First-principles data

- V4W5Mo (space group P4/mmm, no. 123): r²SCAN Fermi-level density of states g(EF) in the presence of SOC 0.58 per eV per atom
- CeRuSnH2 (space group P63/mmc, no. 194): r²SCAN Fermi-level density of states g(EF) in the presence of SOC 0.49 per eV per atom
- Hf2Pt3Zn (space group P4mm, no. 99): r²SCAN Fermi-level density of states g(EF) in the presence of SOC 0.30 per eV per atom, SOC-corrected cohesive energy 5.85 eV/atom
- ZrTi3Sb2 (space group Pmc21, no. 26): r²SCAN Fermi-level density of states g(EF) in the presence of SOC 0.49 per eV per atom
- BaPtGeSi2 (space group I4mm, no. 107): r²SCAN Fermi-level density of states g(EF) in the presence of SOC 0.31 per eV per atom
- Ca11SnSb9 (space group Iba2, no. 45): r²SCAN+rVV10 Fermi-level density of states g(EF) in the presence of SOC 0.32 per eV per atom
- LaIr2Al10 (space group Cmcm, no. 63): r²SCAN Fermi-level density of states g(EF) in the presence of SOC 0.32 per eV per atom, SOC-corrected cohesive energy 4.65 eV/atom
- HfTiAu6 (space group Pmm2): r²SCAN Fermi-level density of states g(EF) in the presence of SOC 0.39 per eV per atom
- Ba9PdPt3 (space group P21/m, no. 11): r²SCAN Fermi-level density of states g(EF) in the presence of SOC 0.66 per eV per atom
- CuTeSe2 (space group Cm): r²SCAN+rVV10 Fermi-level density of states g(EF) in the presence of SOC 0.29 per eV per atom
- Ca2Ni4InSb3 (space group P-4m2): r²SCAN Fermi-level density of states g(EF) in the presence of SOC 0.55 per eV per atom
- La11Ir4In9 (space group Cmmm, no. 65): r²SCAN Fermi-level density of states g(EF) in the presence of SOC 0.66 per eV per atom
- TlMgRu2O8 (space group C2/m, no. 12): r²SCAN Fermi-level density of states g(EF) in the presence of SOC 0.30 per eV per atom
- YScPdPt (space group Amm2, no. 38): r²SCAN Fermi-level density of states g(EF) in the presence of SOC 0.61 per eV per atom
- MnCr3Te8 (space group R-3m, no. 166): r²SCAN+rVV10 Fermi-level density of states g(EF) in the presence of SOC 0.38 per eV per atom
- Sr2CaAu6 (space group P6/mmm, no. 191): r²SCAN Fermi-level density of states g(EF) in the presence of SOC 0.33 per eV per atom